neodymium palladium oxide Nd2PdO4 in Cmce, (311) face
functional: DFT (r2SCAN)
remark: may be polar
specific surface energy: 1.32 J/m²

erbium indium telluride Er2InTe in Cmcm
functional: hybrid DFT (HSE06)
remark: 4f levels left out
computed E_gap: 0.00 eV

copper silicide CuSi64 in R-3m
functional: DFT (r2SCAN)
shear modulus: 58 GPa
Young's modulus E: 146 GPa

HgZnSn2As4 in I-4
functional: the study of doping limits (r2SCAN+rVV10, against HSE06's band edges)
n-type dopability limit below the conduction-band minimum (CBM): -0.66 eV
p-type doping limit relative to the valence band maximum: 0.12 eV

barium strontium gold silicide BaSrAuSi3 in Fmmm, (012) face
functional: DFT (r2SCAN)
specific surface energy: 0.79 J/m²

LiNbO3-type MgTiO3 in R3c, (10-14) surface
functional: DFT (r2SCAN)
remark: may be polar
specific surface energy: 2.62 J/m²

cadmium zinc oxide CdZn2O3 in Cmc21
functional: r2SCAN, without spin-orbit coupling, over all directions
conduction-band effective mass: 0.16 m0

niobium nickel palladium antimonide Nb8Ni2PdSb4 in I-42m, C_i defect
functional: DFT (r2SCAN)
C binding energy (one added atom): -1.24 eV
relaxation volume of one C interstitial: 10.0 Å3
change in total cell magnetisation on addition of one carbon atom: 0.00 μB

Cs2SiS3 in C2/m
functional: hybrid DFT (HSE06)
computed E_gap: 4.05 eV

copper mercury indium sulfide CuHg2InS4 in I-4
functional: hybrid DFT (HSE06)
HSE06 bulk modulus: 63 GPa
shear modulus calculated with the HSE06 hybrid functional: 22 GPa
Young's modulus calculated with HSE06: 60 GPa

Cd3ZnTe4 in I-42m
functional: r2SCAN+rVV10
volume per atom: 33.1 A^3/atom

lanthanum scandium vanadium oxide La8Sc7VO24 in P-1, (20-3) face
functional: DFT (r2SCAN)
specific surface energy: 1.24 J/m²